First-principles data

According to DFT (r2SCAN), K2Pb2O3 (I213) has an occupation n_3p per K atom of 6.0, a K 3p-band center vs. VBM (occupied states) of -13.37 eV, an occupation n_6s per Pb atom of 1.6, a Pb 6s-band center vs. VBM (occupied states) of -6.79 eV, an occupation n_6p per Pb atom of 1.3 and a Pb 6p-band center vs. VBM (occupied states) of -2.85 eV.

At the DFT (r2SCAN) level, ZnIr4La2Sb3 (P-4m2) shows an occupation n_5d per La atom of 2.2, a centroid of the occupied La 5d PDOS (E_F = 0) of -2.82 eV, an occupation n_4f per La atom of 0.2, a centroid of the occupied La 4f PDOS (E_F = 0) of -1.95 eV, an occupation n_5d per Ir atom of 8.2 and a centroid of the occupied Ir 5d PDOS (E_F = 0) of -2.95 eV.

According to DFT (r2SCAN), Ce2AuSi3 (P-6m2) has an occupation n_3p per Si atom of 2.9 and a centroid of the occupied Si 3p PDOS (E_F = 0) of -3.06 eV.

According to DFT (r2SCAN), ZnPd9Mg2 (P4/mmm) has an occupation n_4d per Pd atom of 9.4, a centroid of the occupied Pd 4d PDOS (E_F = 0) of -2.59 eV, an occupation n_3d per Zn atom of 10 and a centroid of the occupied Zn 3d PDOS (E_F = 0) of -7.00 eV.

At the DFT (r2SCAN) level, Au2La5C2 (Pbam) shows an occupation n_2p per C atom of 3.0 and a centroid of the occupied C 2p PDOS (E_F = 0) of -3.59 eV.

At the DFT (r2SCAN) level, PdFeSc2 (P4/mmm) shows an occupation n_3d per Sc atom of 1.9, a centroid of the occupied Sc 3d PDOS (E_F = 0) of -1.84 eV, an occupation n_3d per Fe atom of 6.8, a centroid of the occupied Fe 3d PDOS (E_F = 0) of -1.95 eV, an occupation n_4d per Pd atom of 9.3 and a centroid of the occupied Pd 4d PDOS (E_F = 0) of -3.64 eV.

According to r2SCAN+U, MoCdTlF6 (P-31c) has an occupation n_6s per Tl atom of 1.9, a Tl 6s-band center vs. VBM (occupied states) of -2.78 eV, an occupation n_6p per Tl atom of 0.3, a Tl 6p-band center vs. VBM (occupied states) of -4.42 eV, an occupation n_4d per Cd atom of 10 and a Cd 4d-band center vs. VBM (occupied states) of -7.28 eV.

According to DFT (r2SCAN), Au3PtIr2La6 (C2/m) has an occupation n_5d per La atom of 2.0, a centroid of the occupied La 5d PDOS (E_F = 0) of -2.65 eV, an occupation n_4f per La atom of 0.2, a centroid of the occupied La 4f PDOS (E_F = 0) of -2.38 eV, an occupation n_5d per Ir atom of 8.0 and a centroid of the occupied Ir 5d PDOS (E_F = 0) of -2.60 eV.

At the r2SCAN+rVV10 level, C15H16N2O6 (P21) shows an occupation n_2p per N atom of 3.0 and a N 2p-band center vs. VBM (occupied states) of -4.88 eV.

At the r2SCAN+U+rVV10 level, NH4CoBr3 (P-1) shows an occupation n_4p per Br atom of 5.6 and a Br 4p-band center vs. VBM (occupied states) of -1.77 eV.

At the DFT (r2SCAN) level, Sn3In2Mg2 (Cmmm) shows an occupation n_5s per In atom of 1.3, a centroid of the occupied In 5s PDOS (E_F = 0) of -5.24 eV, an occupation n_5p per In atom of 2.3, a centroid of the occupied In 5p PDOS (E_F = 0) of -3.07 eV, an occupation n_5s per Sn atom of 1.7 and a centroid of the occupied Sn 5s PDOS (E_F = 0) of -6.66 eV.

According to DFT (r2SCAN), CuZr5S10 (P1) has an occupation n_3d per Cu atom of 9.6, a centroid of the occupied Cu 3d PDOS (E_F = 0) of -3.27 eV, an occupation n_4d per Zr atom of 2.7, an occupation n_3p per S atom of 4.6 and a centroid of the occupied S 3p PDOS (E_F = 0) of -3.97 eV.